Simulation summary

formula & symmetry & theory & remark & density of states within about 0.4 eV of the Fermi level [states/eV per atom] \\
\hline
monoclinic HfZrTi$_{2}$Te$_{8}$ & C2/m & MS-B86bl & doubtful & 0.367 \\